First-principles data

Calculations on CuPt-ordered In₀.₅Ga₀.₅As (biaxially strained by +2.4% in the (0001) plane) with PET-OMat-S (machine-learned potential) yield an energy difference ΔE with respect to the unstrained lattice of 10.54 meV/atom and a ⟨σ_∥⟩ (tension positive) of 2.554 GPa.
Calculations on Nb₃HfO₈ (space group No. 65) with GGA-PBEsol yield an electronic DOS in a window of about ±0.4 eV centered on the Fermi energy of 0.546 states/eV per atom.